According to HSEsol, NaNpCO5 in Pmn21 has a magnetic moment per atom of 0.2 Bohr magnetons per atom.
According to WC, the (010) surface of FeCoNi3 in Cmcm (17.3 Å film) has an electronic DOS in a window of about ±0.2 eV centered on the Fermi energy of 0.972 states/eV per atom, a near-EF spin polarization of -65.77 % and a largest single-site spin moment (m_max) of 2.682 Bohr magnetons.
At the r2SCAN level, the Si_Al defect in B20 PtAl in P2_13, No. 198 (1 in every 16 substituted) shows an electronic DOS in a window of about ±0.4 eV centered on the Fermi energy of 0.106 states/eV per atom.
At the SCAN+rVV10 level, the As_S defect (next to 3 Cd) in monoclinic PbCd3S4 in Pm, No. 6 (1 in every 16 substituted) shows a calculated largest spacing between adjacent energy levels near the Fermi level of 0.586 eV and a calculated electronic gap between occupied and empty levels of 0.326 eV.
According to AM05, Pd substituting for Ni in SrRuNiSi2 in I-4m2 (1 in 5) has an electronic DOS in a window of about ±0.4 eV centered on the Fermi energy of 0.457 states/eV per atom.
At the rVV10 level, a free-standing 2D crystal of monoclinic TaSn3S6Se2 in Pm, No. 6 (1 monolayer) (remark: doubtful) shows an electron work function of 5.6 eV.
According to SevenNet-0 (machine-learned potential), O substituting for As in NiAs-type AlAs in P63/mmc (1 in 18) has a ΔE_sub of -3.7 eV.
According to OFR2, the Lu_Au defect in tetragonal TiAu2 in I4/mmm, No. 139 (1 in every 18 substituted) (remark: doubtful: it includes the strain energy of another functional's geometry) has a ΔE_sub of 1.3 eV.
At the r2SCAN level, Sr substituting for Na in NaAg2AlF6 in R-3 (1 in 4) shows a ΔE_sub of -1.4 eV.
At the HISS level, a (010)-oriented orthorhombic LaYPt2 surface in Amm2, No. 38 (7.6 Å slab) shows a calculated bandgap energy of 0.0 eV.
At the HSE12s level, the Hf_Ca defect in tetragonal CaTiNbIr2 in I-4m2, No. 119 (1 in every 5 substituted) shows an electronic DOS in a window of about ±0.4 eV centered on the Fermi energy of 0.515 states/eV per atom.
According to r2SCAN, a (010)-oriented orthorhombic ordered Bi2S1.5Se1.5 surface in Pmc2_1, No. 26 (11.5 Å slab) has an electron affinity χ of 4.2 eV.
According to HISS, the neutral Cu_Zn defect in tetragonal Ti6CuZn in P4/mmm, No. 123 (32-atom host supercell) has an electronic DOS in a window of about ±0.4 eV centered on the Fermi energy of 0.871 states/eV per atom.
At the PBEsol+DMFT level, tetragonal CoAgCu6 in P4/mmm, No. 123 shows a largest paramagnetic-state d-shell local moment at long times of 1.282 Bohr magnetons and a largest unscreened (instantaneous) d-shell local moment of 1.694 Bohr magnetons.
According to HSE06, the neutral Al_Sc defect in cubic ScAu2Al in Fm-3m, No. 225 (vs. pure elements, 32 atoms/cell) (remark: doubtful: it includes the strain energy of another functional's geometry) has a formation energy of 2.0 eV.
According to PBEsol, the (0001) surface of CoAl3 in P63/mmc (3.7 Å film) has an electron work function of 3.8 eV.